Formula  Space group  System  Method  Remark  E_vac − E_F [eV]
In2Sn7  P-31m  (10-10) surface, 4.9 Å film  DFT (LDA)  doubtful: the cells may differ in a second way, such as a distortion that only some of them made, so their differences needn't come from the stated change  4.2
ScCr2Ga4  I4/mmm  (101) surface, 3.9 Å film  DFT (r2SCAN)  doubtful: the cell's symmetry or starting geometry may have kept it from a lower structure  4.6